Within a collision-limit estimate on ωB97M-V//PBE0-D3(BJ), the gas-phase reaction LaCp2Et → LaCp2 + Et (remark: not checked against measurements) is found to have an upper limit of log10 k∞ (k∞ in s⁻¹) at 200 °C of -10.2, an upper limit of log10 k∞ (k∞ in s⁻¹) at 300 °C of -5.0 and an upper limit of log10 k∞ (k∞ in s⁻¹) at 400 °C of -1.4.
An O atom (bonded to 1 Ga and 2 Zn; 2.62 Å from the defect) at an O vacancy holding two H (charge 0; as two H on metals; the missing O was bonded to 1 Ga and 3 Zn; nearest metals Ga at 1.7 Å, Zn at 2.2 Å, Zn at 2.4 Å, Zn at 2.5 Å and Zn at 3.3 Å) in amorphous gallium-zinc oxide (1:2 Ga:Zn) was studied in LAK on r²SCAN geometries (remark: such values missed their lab check; a learned potential made the glass; includes a lasting rearrangement of the glass), where its ¹⁷O C_Q equals 4.78 MHz.
Within collision theory for hard spheres 5 Å across, the gas-phase insertion Pt(CH3)2(cod) + SiHCl → Pt(SiHClCH3)(CH3)(cod) (cod: 1,5-cyclooctadiene) (remark: not checked against measurements; no saddle was found, and the real rate may be far lower; may be far slower at low pressure) is found to have an upper-bound log₁₀[k_∞(100 °C)/(cm³ molec⁻¹ s⁻¹)] of -9.5, an upper-bound log₁₀[k_∞(200 °C)/(cm³ molec⁻¹ s⁻¹)] of -9.5, an upper-bound log₁₀[k_∞(300 °C)/(cm³ molec⁻¹ s⁻¹)] of -9.4 and an upper-bound log₁₀[k_∞(400 °C)/(cm³ molec⁻¹ s⁻¹)] of -9.4.
Within binary-encounter-Bethe (BEB) theory on G0W0 levels//ωB97X-D3(BJ), gaseous HfCl2(OMe) (name: dichloro(methoxo)hafnium) (remark: not checked against measurements) is found to have a total EI cross section (50 eV) of 15.4 Å², a total EI cross section (70 eV) of 16.2 Å², a total EI cross section (100 eV) of 15.6 Å², a total EI cross section (200 eV) of 12.3 Å², a total EI cross section (500 eV) of 7.16 Å² and a total EI cross section (1000 eV) of 4.32 Å².
Within PBEsol on HSE06 geometries, Cl on O's site next to Mg on Zr's site in monoclinic ZrO2 (P21/c) (charge -2, spin 1/2, on the O site with 3 Zr at a mean 2.09 Å, about C1 symmetry, nucleus: Zr with 6 O at 2.12 to 2.29 Å and 1 Cl at 2.48 Å, with the most spin) is found to have a spin-up minus spin-down electron count in the atom's Voronoi cell of 0.271 electrons.
tantalum adatom on Al-terminated Al3Ta(110) bearing 17.9 preadsorbed tantalum atoms per square nanometre (1.4 nm² cell) was studied in RPBE//rev-vdW-DF2 (remark: the same calculation in rev-vdW-DF2 missed its lab check on clean surfaces), where its formation energy referenced to solid Ta equals 0.25 eV and its ΔΔE_ads vs. clean surface (positive = weaker binding) equals -1.78 eV.
a SnSSe/ZrSe2 van der Waals bilayer sliding from AbC AcB to AbC BaC stacking, upper SnSSe layer with S facing ZrSe2, Se facing vacuum and Sn in between (sites lettered from the bottom, anions in capitals, strained to a common lattice) was studied in LDA (remark: not checked against measurements; rough, as the gap is nearly or fully closed; the LDA lacks long-range dispersion), where its areal interlayer binding energy of the AbC AcB stacked bilayer equals 12.72 meV/Å².
Within r²SCAN, an O atom (bonded to 1 In, 1 Ga and 1 Zn; 3.33 Å from the defect) at interstitial H (charge +1; as a hydroxyl; nearest metals Zn at 2.4 Å, Ga at 2.4 Å, Zn at 2.6 Å, In at 2.7 Å and Ga at 2.8 Å) in amorphous In-Ga-Zn-O (In:Ga:Zn = 1:1:4) (remark: such values missed their lab check; a learned potential made the glass; includes a lasting rearrangement of the glass) is found to have a ¹⁷O C_Q of 2.82 MHz and a η_Q of 0.60.
Within ωB97M-V/SMD//B3LYP-D4, the breaking of the silicon-silicon bond in SiF3-Si(OH)3 (a molecular model of silicon) by the F⁻ ion in water (3 further explicit waters, etchant at 1 mol/L, associative path) (remark: this method missed its lab check) is found to have a gas-phase electronic energy term in the Gibbs free energy barrier ΔG‡ at 25 °C of 82.3 kJ/mol, a continuum solvation contribution to the Gibbs energy of activation at 25 °C of 3.7 kJ/mol, a ΔZPVE term in ΔG‡ (25 °C) of 0.8 kJ/mol, a thermal enthalpy component of the free energy barrier at 25 °C of -3.0 kJ/mol and an entropic contribution (−TΔS‡) to the Gibbs free energy of activation at 25 °C of 6.2 kJ/mol.
Within r²SCAN, Ti-site Nb in amorphous Ru50Ti50 (mean over sites) (remark: this method missed its lab check; a learned potential made the glass; only 1 site gave a value; sites were chosen for an easy hop of the host's atom) is found to have an activation energy of the vacancy hop relative to that of Ti itself (difference in barriers minus vacancy binding) of 0.17 eV.
Be on Ga's site next to a vacancy of O in β-Ga2O3 (C2/m) (on the Ga site with 4 O neighbours at a mean 1.84 Å and the O site with 3 Ga neighbours at a mean 1.91 Å, net spin 1 μB at charge 0 and 0 μB at charge -1, in a metastable form at charge -1) was studied in HSE06 + one-dimensional multiphonon theory (remark: one charge is never the lowest (negative U); such values missed their lab check badly, and real capture can be far faster), where its direct nonradiative multiphonon electron capture cross section at T = 300 K, initial charge state 0 equals 2.1e-16 cm², its direct nonradiative multiphonon electron capture cross section at T = 150 K, initial charge state 0 equals 1.2e-18 cm², its direct nonradiative multiphonon electron capture cross section at T = 450 K, initial charge state 0 equals 1.6e-15 cm², its electron capture coefficient C_n at 300 K by direct multiphonon capture, initial charge state 0 equals 4.8e-09 cm³/s and its activation energy of the electron capture cross-section near 300 K, charge state 0 equals 0.15 eV.
Cl diffusion along the Ir Σ5(001) twist GB (fcc) was studied in GGA-PBEsol (remark: the same calculation in r2SCAN missed its lab check), where its Q along [310] (formation + migration) equals 2.36 eV and its Q along [-130] (formation + migration) equals 2.36 eV.
Within r²SCAN+rVV10, the etch reaction PbF2(s) + HCl(g) → PbFCl(g) + HF(g) of bulk PbF2 (Fm-3m) is found to have a ΔE_rxn per atom removed (overall reaction) of 2.19 eV.
A mercury dopant on a magnesium site in magnesia (charge +1, spin 1/2, about D4h symmetry, nucleus: Mg with 6 O at 2.06 to 2.14 Å, 3.03 Å from the atom with the most spin, mean of 4 alike) was studied in HSE, where its ²⁵Mg NQCC equals 1.89 MHz, its quadrupolar asymmetry parameter η_Q equals 0.67, its spin-up minus spin-down electron count in the atom's Voronoi cell equals -0.004 electrons and its PAW-sphere p spin population of the atom equals -0.001 electrons.
the first transition state in the aqueous cleavage of the Si-N bond of SiCl(OH)2-NHSiH3 (a cluster model of nitride with leftover Cl) by OH⁻ with N(CH3)4⁺ (3 further explicit waters, etchant at 1 mol/L, its parts already together, associative path; at this point: Si-O forms and H transfer) was studied in ωB97M-V/SMD//B3LYP-D4, where its Wiberg index of the scissile Si–N bond to the leaving group equals 0.78, its partial charge on the central Si from IAO population analysis equals 1.71 e, its IAO-derived partial atomic charge on the N being displaced equals -1.20 e and its Wiberg bond order of the Si–O bond being formed equals 0.10.
SiH3SiH2* on Ni/Si-terminated NiSi(111) bearing 1.9 pre-adsorbed N,N′-dimethylacetamidinate (Me-amd) ligands per nm² (1.54 nm² cell, Me-amd: N,N'-dimethylacetamidinate) was studied in optB88-vdW//rev-vdW-DF2 (remark: the same calculation in rev-vdW-DF2 missed its lab check on clean surfaces; the layer rearranges into a higher form than its reference, and a lower one may exist; the search may have missed a lower arrangement of the layer), where its ΔE_f [SiH4(g)/H2(g) reference] equals -0.98 eV.
the reaction Ti(CH3)(Cp)* → Ti(CH3)* + (Cp)* on Si/Ti-terminated C54-TiSi2(131) (axes a < b < c) was studied in harmonic transition-state theory on rev-vdW-DF2 (remark: this method missed its lab check on barriers; the saddle has no imaginary mode on a rigid slab; the surface itself rearranges; the barrier may be too low, as DFT didn't follow the whole path; a much lower path may exist; DFT didn't follow the whole path), where its 200 °C forward rate constant, log10(k/s⁻¹) equals -7.2, its 300 °C forward rate constant, log10(k/s⁻¹) equals -3.7, its 400 °C forward rate constant, log10(k/s⁻¹) equals -1.3 and its log10(k_rev/s⁻¹) at 300 °C, per site at unit coverages equals 3.6.
Within r²SCAN ΔSCF, an O atom (of a hydroxyl; neighbours In at 2.18 Å (which has 6 O), In at 2.20 Å (6 O), In at 2.24 Å (6 O); H at 1.022 Å; 1.02 Å from the defect) at interstitial H (charge +1; as a hydroxyl; nearest metals In at 2.4 Å, In at 2.4 Å, In at 2.8 Å, In at 2.9 Å and In at 2.9 Å) in amorphous indium-gallium oxide (3:1 In:Ga) (remark: a learned potential made the glass; without the cell's charged background, about 0.2 eV higher per unit of positive charge) is found to have an O 1s core-level shift (CLS) from the mean O binding energy in the pristine film of 1.17 eV.
heavily yttrium-doped GaN (P63mc, 6.25% of the gallium replaced, 2.7×10²¹ dopant atoms/cm³) (periodic array of neutral dopants, at the undoped r2SCAN lattice, no spin-orbit coupling) was studied in HSE06 on r²SCAN geometries (remark: not checked against measurements), where its conduction band velocity renormalization v/v_undoped at the nominal Fermi level for one electron per dopant (corrected for Brillouin-zone folding) equals 0.97, its spectral weight of the unfolded conduction band at the hypothetical E_F for n = N_dopant equals 88 %, its yttrium admixture in the conduction band at the level reached if each dopant gave one electron equals 3.7 % and its projected weight of the undoped conduction band on the atom to be replaced, at the level one electron per dopant would reach equals 2.1 %.
The reaction Al-O + H2O → Al-OH + H-O of one molecule with one Al-O bond in glassy LaAlO3 (at one 1.78 Å bond picked as typical, with the attacked Al bonded to 4 O, and the leaving O to 2 Al and 1 La at angles of 114° and 122° to the bond) was studied in PBE0-D3(BJ) on r²SCAN+rVV10 geometries (remark: a learned potential made the glass), where its calculated Γ-point band gap of the cell before the molecule is introduced equals 5.87 eV, its calculated zone-centre energy gap of the cell before the neighbouring molecule reacts equals 5.88 eV, its calculated HOMO–LUMO gap of the transition-state cell at Γ equals 5.84 eV and its calculated Γ-point band gap of the product supercell equals 5.81 eV.
An O atom (bonded to 4 In; to 3 In without the defect; 3.34 Å from the defect) at an O vacancy (charge +2; the missing O was bonded to 3 In and 1 Zn; nearest metals Zn at 2.1 Å, In at 2.4 Å, In at 2.5 Å, In at 2.6 Å and In at 3.1 Å) in amorphous indium-zinc oxide (5:1 In:Zn) was studied in LAK on r²SCAN geometries (remark: such values missed their lab check; a learned potential made the glass), where its ¹⁷O C_Q equals 1.68 MHz.
the reactant complex of the gas-phase ligand exchange TiCpCl3 + AlH3 → TiHCl3 + AlH2Cp (singlet) was studied in ωB97M-V//ωB97X-D3(BJ) (remark: not checked against measurements), where its H(298 K) − ΣH(free reactants, 298 K) equals -89.1 kJ/mol.
Within RPBE//r²SCAN+rVV10, the etch step *GaF + *N + HF(g) + HF(g) → *GaF-F + *N-H + HF(g), where F is shared with Ga (HF splitting its H-F bond over GaF and N, with a second HF as the proton's relay) on GaN(0001) with three F for every four top Ga atoms (at a site where one N atom starts bonded to Ga at 1.95, Ga at 1.97, Ga at 1.98, Ga at 1.99 Å, 1.05 nm² cell) (remark: not checked against measurements; other bonds change too; the polar slab has an unscreened field) is found to have a ΔE_r from isolated reactants to desorbed products of 0.05 eV.
Ca on Hf's site next to interstitial H in monoclinic HfO2 (P21/c) (net spin 1 μB at charge -2 and 0 μB at charge -3, in a metastable form at charge -2) was studied in HISS (remark: one charge is never the lowest (negative U); the pair isn't bound at some charges; such barriers missed their lab check, and real ones can be far lower), where its height of the crossing point above the initial-state minimum in the configuration coordinate diagram, electron capture at q = -2 equals 0.07 eV and its Marcus barrier for electron capture in charge state -2 equals 0.08 eV.